Computed values

crystal, case, theory, remark, result
"fluorinated β-Ga2O3(010), with 11.6 F per nm²", "ligand transfer F* + Zn(CH3)2 → CH3* + ZnF(CH3), which hands CH3 to a top Ga atom (originally bonded to 3 F and 2 O), 1.37 nm² cell", rev-vdW-DF2//r²SCAN+rVV10, "not checked against measurements; the product has a lower form; the surface is metastable, as it has a lower form", ΔE_rxn (separated reactants → separated products) 0.38 eV; product desorption energy 1.77 eV
CHCHCCHCCH* → CHCHCCHCC* + H* on Ir(100), -, r²SCAN+rVV10//rev-vdW-DF2, not checked against measurements, ΔE_rxn (species adsorbed separately) 0.07 eV
the reaction Si2H6* → SiH3SiH2* + H* on Si-terminated C54-TiSi2(111) precovered with 1.7 C6H6 per nm², 1.82 nm² cell, r²SCAN+rVV10//rev-vdW-DF2, not checked against measurements; an adsorbed state may be short-lived; it may split as it lands, ΔE_rxn (species adsorbed separately) -0.30 eV
reaction AlH2(dmap)* → AlH(dmap)* + H* on Al/Cu-terminated θ-CuAl2(101), dmap: 1-dimethylamino-2-propoxide, RPBE//rev-vdW-DF2, this method puts whole depositions too far uphill; a bond is so stretched that an adsorbate may be little more than its pieces, ΔE_rxn (species adsorbed separately) -0.38 eV
"dissociation of adsorbed SiH2Cl2 into adsorbed SiH2Cl and adsorbed Cl on Ni-terminated δ-Ni2Si(100), axes ordered b < a < c, at a PF3 precoverage of 2.9 nm⁻²", 1.05 nm² of surface per periodic cell, rev-vdW-DF2, "not checked against measurements; the layer rearranges into a higher form than its reference, and a lower one may exist; it may split as it lands", ΔE_rxn (species adsorbed separately) -0.55 eV
AlBrI3* dissociation to AlBrI2* + I* on the (110) face of Al-terminated D0₂₃ (ZrAl3-type) ZrAl3, -, r²SCAN+rVV10//rev-vdW-DF2, this method puts whole depositions too far uphill, ΔE_rxn (species adsorbed separately) -1.40 eV
Hf(CH2)(CH3)* dissociation into Hf(CH3)* and CH2* on the Hf/N-terminated HfN(100) surface, -, RPBE//rev-vdW-DF2, this method puts whole depositions too far uphill, ΔE_rxn (species adsorbed separately) 1.52 eV
OH-terminated amorphous HfO2 (6.7 OH/nm²), "reaction O-AlMe2* + H2O → O-AlMe(OH)* + CH4 (co-reactant's ligand exchange; following O-H* + AlMe3 → O-AlMe2* + CH4; the grafted Al is bonded to one O and one OH of the surface), cell cross-section 1.19 nm² parallel to the surface", rev-vdW-DF2//r²SCAN+rVV10, not checked against measurements; one patch of a glass that a learned potential made; other bonds change too, "ΔE_rxn from the separated reactants to the separated products -0.91 eV; energy of the adsorbed products relative to the separated reactants, before desorption -1.08 eV; desorption energy of the gaseous product 0.16 eV"
(110)-oriented silicon in which every top surface atom carries one H atom, "etch step F(g) → F (on the site's neighbour Si), with the surface's Si-Si (the named bond) parted (the first reaction of F• near the Si-Si chain bond of (*Si)(*SiH)SiF2; once the site has reacted with 1 HF), computational cell spanning 1.25 nm² in the surface plane", rev-vdW-DF2//r²SCAN+rVV10, not checked against measurements, reaction energy from separated reactants to product -3.49 eV
CH3OH* ⟶ CH3O* + H* on the Si-terminated ZrSi2(021) surface (c < a < b), -, rev-vdW-DF2, not checked against measurements, ΔE_rxn (species adsorbed separately) -1.49 eV
amorphous Al2SiO5, "reaction Al-O + H2 → Al-H + H-O of one molecule with one Al-O bond, at one 1.87 Å bond picked as typical, with the attacked Al bonded to 5 O, and the leaving O to 4 Al at angles of 84°, 123° and 138° to the bond", r²SCAN+rVV10, this method missed its lab check on reaction energies; a learned potential made the glass; other bonds change too; the search is unsure in glasses with a metal, "net reaction energy E_rxn (reference: molecule in vacuum and empty glass matrix, negative values favorable) 2.21 eV"
vitreous GeSe2, "reaction Ge-Se + HCl → Ge-Cl + H-Se of one molecule with one Ge-Se bond, one typical bond, r = 2.38 Å, θ(Ge–Se–Ge) = 80°, nearest neighbors of attacked Ge: 4 Se, of leaving Se: 2 Ge", rev-vdW-DF2 on r²SCAN+rVV10 geometries, the same calculation in r2SCAN+rVV10 missed its lab check on reaction energies; a learned potential made the glass, "net reaction energy E_rxn (reference: molecule in vacuum and empty glass matrix, negative values favorable) 0.25 eV"
CH3NNH* → CH3NN* + H* on Pt(111), -, rev-vdW-DF2, not checked against measurements, ΔE_rxn (species adsorbed separately) -0.27 eV
N2H4* → 2 NH2* on Br-precovered Mo(321) (6.3 Br/nm²), 1.11 nm² of surface per periodic cell, RPBE//rev-vdW-DF2, not checked against measurements, ΔE_rxn (species adsorbed separately) -2.76 eV
reaction CCHCHCHCC* + O* → CCCHCHCC* + OH* on the Rh(100) surface, -, r²SCAN+rVV10//rev-vdW-DF2, not checked against measurements, ΔE_rxn (species adsorbed separately) -0.32 eV
reaction CH3CH(C)NCHCNC(CH2)CH2* + O* → CH3CH(C)NCHCNC(CH)CH2* + OH* on the Ni(111) surface, -, rev-vdW-DF2, not checked against measurements, ΔE_rxn (species adsorbed separately) 0.65 eV
hydroxylated wurtzite ZnO(0001) with 5.6 bridging OH/nm², "reaction O-SnI3* + H2O → O-SnI2(OH)* + HI (co-reactant's ligand exchange; following O-H* + SnI4 → O-SnI3* + HI; the grafted Sn is bonded to two O of the surface; one surface proton has also moved), cell cross-section 1.08 nm² parallel to the surface", rev-vdW-DF2//r²SCAN+rVV10, not checked against measurements; other bonds change too; the polar slab has an unscreened field, "ΔE_rxn from the separated reactants to the separated products 1.22 eV; energy of the adsorbed products relative to the separated reactants, before desorption 0.82 eV; desorption energy of the gaseous product 0.40 eV"
the reaction CH3N* → CH2N* + H* on Co/Si-terminated CoSi2(110), -, rev-vdW-DF2, not checked against measurements, ΔE_rxn (species adsorbed separately) 0.74 eV
the reaction Si2H6* + Cl* → SiH3SiH2* + HCl* on Si-terminated PtSi(011) (axes b < a < c) precovered with 6.3 Cl per nm², 1.58 nm² cell, optB88-vdW//rev-vdW-DF2, "not checked against measurements; the layer rearranges into a higher form than its reference, and a lower one may exist", ΔE_rxn (species adsorbed separately) 0.50 eV
the reaction SiH2I2* → SiHI2* + H* on Si-terminated tetragonal WSi2(112) precovered with 12.9 O per nm², 1.24 nm² cell, RPBE//rev-vdW-DF2, not checked against measurements; the surface itself rearranges; it may split as it lands; may include a further rebuilding of the surface, ΔE_rxn (species adsorbed separately) -0.18 eV
RuAl(110) surface carrying 4.0 Cl atoms per nm² on its terrace, "etch step *RuCl2 + *Cl → RuCl3(g) (the Ru is an adatom, and takes Cl from the terrace), simulation cell with a 1.00 nm² cross-section parallel to the surface", RPBE//r²SCAN+rVV10, not checked against measurements; its electronic state is in doubt; r2SCAN+rVV10's magnetism here may be an artefact, reaction energy with the adsorbed products as the final state 0.75 eV; reaction energy to the adsorbed product in its most stable configuration found 0.45 eV
the reaction Al(EtCp)Cl* → AlCl* + (EtCp)* on Al-terminated Ni2Al3(10-11), -, RPBE//rev-vdW-DF2, this method puts whole depositions too far uphill, ΔE_rxn (species adsorbed separately) -0.89 eV
"NH2/NH-terminated β-Si3N4(0001) (6.0 NH2/nm², 6.0 NH/nm²)", "etch step (*N)2(*NH)Ge(NH2) + HCl(g) → (*N)2(*NH)GeCl + NH3(g) (HCl replacing NH2; Ge in place of the reacting Si atom), computational cell spanning 1.50 nm² in the surface plane", HSE06-D3(BJ)//r²SCAN+rVV10 with a CCSD(T) cluster correction, not checked against measurements, ΔE (separated reactants → separated products) -0.60 eV; reaction energy before product desorption (relative to isolated reactants) -0.86 eV; desorption energy of the gas-phase product 0.26 eV
clean In0.5Ga0.5As(110) surface, "etch step *InCl + HCl(g) → *InCl-Cl + H (on 1 As) (HCl splitting its H-Cl bond; once the site has reacted with 1 HCl), computational cell spanning 1.46 nm² in the surface plane", RPBE//r²SCAN+rVV10, not checked against measurements; other bonds change too; the alloy is an ordered stand-in; the product isn't quite the equation's, reaction energy from separated reactants to product -0.45 eV